As measured, unstrained Cu2O (cuprite, Pn-3m) has a band gap of 2.2 eV. GGA-PBEsol gives cuprous oxide (Cu₂O) [Pn-3m] ((111)-plane biaxial strain: +1.5%) a theoretical lowest direct bandgap of 0.522 eV.

HISS+SOC gives Ta₃Ru₄Cu [Pmmm] (uniaxial strain ∥ [001]: +3%) a theoretical bandgap of 0.00 eV.

PET-OMAD-S (machine-learned potential) gives Cr4Ru [I4/m] (-2% biaxial strain in the (001) plane) (remark: without LO-TO splitting) a maximum zone-center phonon frequency (no LO-TO splitting) of 315 cm-1.

GGA-PBEsol predicts that InTeS [Cmcm] (at 1.5 gigapascals) has a volume of 24.9 A^3/atom.

RS-DDH gives SrThCl₆ [R-3] (shear strain of +1.5% between the [11-20] and [0001] directions) (remark: doubtful: the k-points may have missed a band edge, or a crossing of bands) a theoretical lowest direct bandgap of 8.287 eV.

MACE-MPA-0 (machine-learned potential) predicts that Hf2VPd2 [I4/mmm] has an ω_max(Γ) of the simulation cell of 150.7 cm-1.

GGA-PBEsol gives vacancy-ordered double perovskite rubidium hexachlorotitanate [Fm-3m] a frequency of the lowest Γ-point optical mode (negative values denote imaginary frequencies) of 42.80 cm-1, a direction-averaged optical dielectric constant of 3.438, a direction-averaged n(0) of 1.854 and a double refraction (n_e − n_o) of 0.000.

GGA-PBEsol gives CaPdAuZn [R3m] a frequency of the lowest Γ-point optical mode (negative values denote imaginary frequencies) of 73.21 cm-1, a phonon-limited in-plane resistivity ρ_ab at 300 K of 7.604 μΩ cm, a phonon-limited electrical resistivity ρ_c at 300 K of 20.68 μΩ cm, an e-ph coupling constant of 0.303 and an electron mean free path (EMFP) at 300 K of 13.00 nm.